DFT results

Calculations on Ga_Sc in BiGeScTe4 (space group R3m, no. 160) (1 of 4 replaced) with r²SCAN+rVV10 yield a length of lattice vector a of 4.250 Å, a lattice constant c of 41.98 Å, an average distance from the dopant site to its 6 nearest neighbors of 3.254 Å and a relative variation of the volume per atom of 1.962 %.
With PBE, we obtain for a (010)-oriented film of ordered Sn0.5Si0.5O2 (film thickness ca. 10 Å, Miller indices {110} referred to the underlying tetragonal lattice) a length of lattice vector a of 2.976 Å, a unit-cell edge length b of 6.326 Å, an average nearest-neighbor distance of 1.863 Å and a distance between the outermost atomic planes of 8.846 Å.
Calculations on the (11-20) surface plane of As3Ga2In (space group P3m1, no. 156) (4.2 Å slab) with PBE yield an IP of 5.2 eV.
With HSE06, we obtain for the (010) surface of Sn2Ge3Se2Te3 (space group Cm) (8.3 Å film) an IP of 4.8 eV.
With LDA, we obtain for MoPt3SSe4Te3 (space group Pm, no. 6) (remark: doubtful: it includes the strain energy of another functional's geometry) an enthalpy of formation of -0.1 eV/atom.
Calculations on Pb_In in CaIn2 (space group Cmcm, no. 63) (6.25% Pb doping, +1% biaxial strain in the (10-10) plane) with vdW-DF-C09 yield a density of electronic states g(E) within roughly 0.4 eV on either side of the Fermi level of 0.223 states/eV per atom.
With PBE, we obtain for the (11-20) surface plane of ordered Si0.5Ge0.25Sn0.25 (space group P3m1, no. 156) (film thickness: 4.1 Å, termination: H) an IP of 5.5 eV.
Calculations on Ga substituting for Zn in MnZn (space group Pm-3m) (25% Ga) with r2SCAN yield a density of electronic states g(E) within roughly 0.4 eV on either side of the Fermi level of 0.499 states/eV per atom, a spin polarization near E_F of -14.06 %, a net spin magnetic moment per cell of 12.72 μ_B and a largest local magnetic moment (spin contribution) of 3.225 μ_B.
Calculations on Te_Br in ordered AuBr0.5I0.5 (space group Amm2, no. 38) (1 of 8 replaced) with vdW-DF-C09 (remark: doubtful: it includes the strain energy of another functional's geometry) yield an energy of substitution of 1.0 eV.
With r2SCAN, we obtain for Pb_Al (site 2 of 2) in Al2GaInO6 (space group R3, no. 146) (1 of 8 replaced) a net spin magnetic moment per cell of 1 μ_B and a largest local magnetic moment (spin contribution) of 0.250 μ_B.
With HSE06@PBE, we obtain for the (100) surface plane of CdPb3Te4 (space group C2/m, no. 12) (14.6 Å slab) an IP of 4.3 eV.
Calculations on F_O in a sheet of CdH2O2 (1 of 14 replaced) with LDA (remark: doubtful) yield a net spin magnetic moment per cell of 0.482 μ_B and a largest local magnetic moment (spin contribution) of 0.011 μ_B.
Calculations on Ga3AlN4 (space group Pm) with PET-OMAD-S (machine-learned potential) yield a shear modulus (VRH average) of 103.8 GPa, a Hill-averaged Young's modulus of 262.8 GPa, a Poisson's ratio from the Hill-averaged bulk and shear moduli of 0.266, a hardness (Vickers, empirical estimate) of 15.68 GPa, a polycrystalline longitudinal sound velocity of 7.733 km s⁻¹ and a shear sound speed (polycrystalline) of 4.370 km s⁻¹.
Calculations on the (0001) surface plane of MoRu3 (space group P6_3/mmc, no. 194) (8.6 Å slab) with PBE yield a density of electronic states g(E) within roughly 0.2 eV on either side of the Fermi level of 1.027 states/eV per atom.
With MACE-MPA-0+D3(BJ) (machine-learned potential), we obtain for the (100) surface of Sr2HfSnO6 (space group I4/m) (8.5 Å film) a γ_surf of 1.5 J/m2.
Calculations on TaV3 (space group Fm-3m) with PBEsol yield a density of electronic states g(E) within roughly 0.4 eV on either side of the Fermi level of 1.548 states/eV per atom, a direction-averaged Drude plasma frequency of 7.727 eV, a ρ × λ (directional average) of 3.784 10⁻¹⁶ Ω m² and a ΔE_mix vs. Im-3m V and Im-3m Ta of 47.40 meV per atom.
Calculations on Sn3SSeTe (space group P3m1) with r2SCAN yield a volume of 28 Å^3/atom.
Calculations on a neutral Si vacancy (site 2 of 10) in SnGeSi10 (space group Cm) (36-atom cell) with PBEsol yield a calculated energy gap between occupied and unoccupied states of 0.000 eV.
With HSEsol, we obtain for the (0001) surface of Mo3InTe3 (space group P63/m) (9.2 Å film) an IP of 4.8 eV.
Calculations on GaIn3PSb3 (space group Pm, no. 6) with PBEsol yield a shear modulus (VRH average) of 22.18 GPa, a Hill-averaged Young's modulus of 57.70 GPa, a highest zone-center phonon frequency of the computed cell of 282.9 cm-1, an alloy formation enthalpy from the Amm2 parent compounds In3GaSb4 and In3GaP4 of 40.00 meV per atom, a Poisson's ratio from the Hill-averaged bulk and shear moduli of 0.301 and a hardness (Vickers, empirical estimate) of 3.349 GPa.
With PBEsol, we obtain for CeNa2Se4Y (space group C2/m, no. 12) a total magnetic moment per atom of 0.1 Bohr magnetons per atom.
With PBEsol, we obtain for the (11-20) surface of BaCaF4 (space group R-3m) (8.3 Å film) an electron affinity of 0.8 eV.
Calculations on Al_Si in C2SiW (space group R3m, no. 160) (1 of 7 replaced) with PBE (remark: doubtful: it includes the strain energy of another functional's geometry) yield an energy of substitution of 0.0 eV.
Calculations on AlGa3In2N6 (space group C2/m, no. 12) with PBE (remark: doubtful) yield an electron effective mass of 0.25 m0.